Simulation summary

tetragonal Ti<sub>2</sub>CN (I4<sub>1</sub>/amd), vanadium interstitial migration, an ordered alloy / r²SCAN / vanadium Bader net charge in the minimum-energy state 1.12 e / local magnetic moment on V in the most stable configuration 0 Bohr magnetons / ground-state relaxation volume 19.6 Å³ / shortest V–N interatomic distance in the most stable configuration 1.82 Å / shortest V–C interatomic distance in the most stable configuration 1.86 Å / shortest V–Ti interatomic distance in the most stable configuration 1.96 Å
hexagonal Os (osmium) (P6<sub>3</sub>/mmc), vacancy-mediated vanadium diffusion, on Os's site, paired with a vacancy of Os / r²SCAN / vanadium Bader net charge in the minimum-energy state 1.26 e / local magnetic moment on V in the most stable configuration 0 Bohr magnetons / ground-state relaxation volume -5.0 Å³ / shortest V–Os interatomic distance in the most stable configuration 2.66 Å
α-cristobalite SiO2(101) with 4.9 single silanols per nm², V atom (in C4H13N2OV; bonded to 2 N and O, and to O of the surface) of the adsorbed product of the step O-V(NMe2)3* + H2O → O-V(NMe2)2(OH)* + HNMe2 (earlier: V(NMe2)4 binds at O-H and loses NMe2 as HNMe2), coverage 0.61 per nm² / r2SCAN on r2SCAN+rVV10 geometries (remark: the product may have lower forms; less sure, as electrons probably drifted into a level that the hole pulls down) / Bader charge on core-ionised V, counting the hole's positive charge 1.71 e / m<sub>spin</sub> at the V site (core hole present) 1.89 Bohr magnetons / adsorbate's uptake of Bader electrons in response to core ionisation (overstates the charge transfer) 0.24